Calculated properties

Q: What does r2SCAN on r2SCAN+rVV10 geometries give for a surface N atom (bonded to 3 Si; 0.4 Å below the surface's top heavy atom; one of 12 alike) of pristine (10-10) facet of β-phase Si3N4?
A: The ground-state Bader charge of N is -2.29 e, the Q_Bader of N (final state, incl. core-hole charge) is -1.71 e and the full span of initial-state N 1s XPS shifts within the set of like atoms (highest − lowest) is 0.25 eV.

Q: What does r2SCAN on r2SCAN+rVV10 geometries give for an N atom (in C8H25N4Zr; bonded to 2 C and Zr; one of 3 alike) of reacted Zr(NMe2)4 (turned into C8H25N4Zr (with H from the slab, on O)) on SiO2(0001) (α-quartz, 9.7 geminal silanols/nm²) (surface concentration Γ = 0.70 nm⁻²) (remark: other products may be lower)?
A: The ground-state Bader charge of N is -1.29 e, the Q_Bader of N (final state, incl. core-hole charge) is -1.21 e, the ΔN_Bader of the adsorbate (core-hole state minus ground state, overestimates charge transfer) is 0.08 and the full span of initial-state N 1s XPS shifts within the set of like atoms (highest − lowest) is 0.46 eV.

Q: What does r2SCAN on r2SCAN+rVV10 geometries give for an N atom (bonded to 3 C; one of 2 alike) of intact adsorbed 1,3-dimethylimidazol-2-ylidene on bare (100) face of TiN (surface concentration Γ = 0.86 nm⁻²) (remark: the hole is probably overscreened in this small cell)?
A: The Q_Bader of N (final state, incl. core-hole charge) is -1.23 e and the ΔN_Bader of the adsorbate (core-hole state minus ground state, overestimates charge transfer) is 0.88.

Q: What does DFT (r2SCAN) give for the As_N-V_N complex in wurtzite gallium nitride (P63mc, no. 186) (charge -1, atom: N with 4 Ga at 1.89 to 2.00 Å, 3.4 Å from the defect)?
A: The ground-state Bader charge of N is -1.62 e and the defect-induced change in the Bader charge on nitrogen is -0.01 e.

Q: What does r2SCAN on r2SCAN+rVV10 geometries give for an N atom (bonded to 3 H, and to Al of the surface) of intact adsorbed NH3 on clean (0001)-oriented α-Al2O3 surface (surface concentration Γ = 0.73 nm⁻²)?
A: The ground-state Bader charge of N is -1.33 e, the Q_Bader of N (final state, incl. core-hole charge) is -1.31 e and the ΔN_Bader of the adsorbate (core-hole state minus ground state, overestimates charge transfer) is 0.11.

Q: What does DFT (r2SCAN) give for the Se_N defect in wurtzite aluminum nitride (charge +1, atom: N with 5 Al at 1.92 to 2.48 Å, 4.8 Å from the defect)?
A: The ground-state Bader charge of N is -2.42 e and the defect-induced change in the Bader charge on nitrogen is -0.02 e.